| crystal | system | theory | remark | result |
|---|---|---|---|---|
| Y-substituted wurtzite AlN (33.3% cation-site substitution) | (0001) growth plane, 0% biaxial strain, one quasi-random Al32Y16N48 simulation cell, free of domain walls | r2SCAN | the same calculation in r2SCAN+rVV10 missed its lab check | piezoelectric constant d33,f of a clamped film (along its normal) 9.01 pm/V |
| polar o-ZrO2 with 6.25% of the cations replaced by Lu and 1.56% of the O sites left vacant as compensation | coherently strained (001) film, 0% biaxial, disorder represented by one Zr30Lu2O63 quasirandom cell, single ferroelectric domain, 1-axis long, 3-axis parallel to the fluorite-referenced polarization | r²SCAN+rVV10 | not checked against measurements | piezoelectric constant d33,f of a clamped film (along its normal) -3.83 pm/V |
| ZrO2:(Y,Mo) in the polar Pca2₁ phase, on 12.5% and 6.25% of cation sites respectively | fully relaxed, one Zr26Y4Mo2O64 special quasirandom structure (SQS), single-domain, x_1 along the long axis and x_3 along P, with P referenced to fluorite | LDA | not checked against measurements | piezoelectric constant d33,f of a clamped film (along c) -5.91 pm/V |
| B-substituted wurtzite GaN (4.17% cation-site substitution) | (0001) growth plane, 0% biaxial strain, one quasi-random Ga46B2N48 simulation cell, free of domain walls | r2SCAN | the same calculation in r2SCAN+rVV10 missed its lab check | piezoelectric constant d33,f of a clamped film (along its normal) 1.65 pm/V |
| polar orthorhombic HfO2 (space group 29) with a cation-site Si fraction of 6.25% | coherently strained (111) film, -1% biaxial, disorder represented by one Hf30Si2O64 quasirandom cell, single ferroelectric domain, 1-axis long, 3-axis parallel to the fluorite-referenced polarization | LDA | not checked against measurements | piezoelectric constant d33,f of a clamped film (along its normal) -2.26 pm/V |
| ZrO2 in the polar orthorhombic Pca2_1 phase | (001) film, -2% biaxial strain, single domain, axis 1 = long axis, axis 3 ∥ P (fluorite reference) | r2SCAN | not checked against measurements | piezoelectric constant d33,f of a clamped film (along its normal) -1.87 pm/V |
| Mg-substituted wurtzite ZnO (33.3% cation-site substitution) | (0001) growth plane, +1% biaxial strain, one quasi-random Zn32Mg16O48 simulation cell, free of domain walls | r2SCAN | the same calculation in r2SCAN+rVV10 missed its lab check | piezoelectric constant d33,f of a clamped film (along its normal) 9.04 pm/V |
| wurtzite AlN with a Sc cation site fraction of 50% and every dopant column along c fully occupied | no applied stress or strain, Al24Sc24N48 cell, mono-domain | PBEsol | functionals disagree widely | piezoelectric constant d33,f of a clamped film (along c) 46.59 pm/V |
| polar o-Hf0.5Zr0.5O2 with 6.25% of the cations replaced by Lu and 1.56% of the O sites left vacant as compensation | coherently strained (111) film, -2% biaxial, disorder represented by one Hf15Zr15Lu2O63 quasirandom cell, single ferroelectric domain, 1-axis long, 3-axis parallel to the fluorite-referenced polarization | r²SCAN+rVV10 | not checked against measurements | piezoelectric constant d33,f of a clamped film (along its normal) -3.02 pm/V |
| polar o-Hf0.5Zr0.5O2 with 12.5% of the cations replaced by La and 3.12% of the O sites left vacant as compensation | coherently strained (001) film, 0% biaxial, disorder represented by one Hf14Zr14La4O62 quasirandom cell, single ferroelectric domain, 1-axis long, 3-axis parallel to the fluorite-referenced polarization | r2SCAN | not checked against measurements | piezoelectric constant d33,f of a clamped film (along its normal) -1.46 pm/V |